Mg$_{2}$In$_{2}$S$_{5}$(01$\bar{1}$1) surface (space group P3m1, #156) by r2SCAN+rVV10 → surface energy 0.5 J/m²